orthoferrite TbFeO3 was studied in Meep, on r2SCAN+U with the gap of HSE06, where its extinction ratio of the wire grid at 248 nm equals 26.1 dB and its WGP transmission T (λ = 248 nm) equals 44 %. SmMnAlO5 in #55 (gap: HSE06, wavelength: 248, period: 100, width: 30, height: 150) was studied in Meep, on r2SCAN+U with the gap of HSE06, where its extinction ratio of the wire grid at 248 nm equals 17.4 dB and its WGP transmission T (λ = 248 nm) equals 57 %. YSbTe in #129 was studied in Meep, on r2SCAN+rVV10, where its extinction ratio of the wire grid at 248 nm equals 33.2 dB and its WGP transmission T (λ = 248 nm) equals 47 %. LiYGe in P-62m was studied in Meep, on r2SCAN, where its extinction ratio of the wire grid at 248 nm equals 21.6 dB and its WGP transmission T (λ = 248 nm) equals 43 %.